Calculated properties

With r2SCAN, we obtain for Ag2 O3 Sr2 (Pmmn) an E_form of -1.65 eV per atom.